DFT results

We ran PBEsol on In2CO (space group R-3m) and found that its average DOS within approximately ±0.2 eV of the Fermi level is 0.189 states/eV per atom and its avg. Fermi velocity v_F is 4.985 10⁵ m/s.
When CrNbB₇C (space group Pm, #6) is calculated with r2SCAN, the average DOS within approximately ±0.2 eV of the Fermi level is 0.120 states/eV per atom.
When a freestanding sheet of hafnium diselenide (at the lattice parameters of TiSe₂) is calculated with rVV10, the average DOS within approximately ±0.2 eV of the Fermi level is 0.184 states/eV per atom.
When Zr₂CTl (space group P6₃/mmc, #194) (at the lattice parameters of Zr₂CSn) is calculated with PW91, the average DOS within approximately ±0.2 eV of the Fermi level is 0.315 states/eV per atom.
We ran optB88-vdW on ZrBr (space group R-3m) (remark: doubtful) and found that its average DOS within approximately ±0.2 eV of the Fermi level is 0.157 states/eV per atom.
When Nb₂Ta₃N₅ (space group Amm2, #38) (-1% (001) biaxial strain) is calculated with optB88-vdW, the average DOS within approximately ±0.2 eV of the Fermi level is 0.065 states/eV per atom.
When W₇Ta (space group C2/m, #12) (biaxially strained by -2.25% in the (001) plane, cell otherwise fixed) is calculated with PBEsol, the average DOS within approximately ±0.2 eV of the Fermi level is 0.394 states/eV per atom, the energy relative to the unstrained structure is 38.87 meV/atom and the avg. in-plane stress (+ = tension) is -18.04 GPa.
We ran PBE on C2Ge3Si3 (space group Cm) and found that its average DOS within approximately ±0.2 eV of the Fermi level is 0.120 states/eV per atom.